First-principles data

r2SCAN meta-GGA gives yttrium tungsten carbide (Y5W2C7) (space group Cmmm) a plasma frequency of 2.48 eV, a rms Fermi velocity of 4.62 ×10⁵ m/s, a resistivity times mean free path of 40.6 ×10⁻¹⁶ Ω m², a lowest plasma frequency of 1.42 eV, a highest plasma frequency of 3.08 eV and a resistivity times mean free path along best axis of 29.1 ×10⁻¹⁶ Ω m².

r2SCAN meta-GGA predicts that intermetallic Ca6RhAu2 (space group P-62m) has a plasma frequency of 2.51 eV, a rms Fermi velocity of 4.19 ×10⁵ m/s, a resistivity times mean free path of 35.6 ×10⁻¹⁶ Ω m², a lowest plasma frequency of 2.33 eV, a highest plasma frequency of 2.84 eV and a resistivity times mean free path along best axis of 27.6 ×10⁻¹⁶ Ω m².

r2SCAN meta-GGA predicts that magnesium platinum phosphide (MgPt5P) (space group P4/mmm) has a plasma frequency of 4.38 eV, a rms Fermi velocity of 5.31 ×10⁵ m/s, a resistivity times mean free path of 15.3 ×10⁻¹⁶ Ω m², a lowest plasma frequency of 4.27 eV, a highest plasma frequency of 4.44 eV and a resistivity times mean free path along best axis of 15.2 ×10⁻¹⁶ Ω m².

r2SCAN meta-GGA predicts that intermetallic CaLaRhPd (space group Amm2) has a plasma frequency of 1.91 eV, a rms Fermi velocity of 4.55 ×10⁵ m/s, a resistivity times mean free path of 65.2 ×10⁻¹⁶ Ω m², a lowest plasma frequency of 1.46 eV, a highest plasma frequency of 2.53 eV and a resistivity times mean free path along best axis of 39.2 ×10⁻¹⁶ Ω m².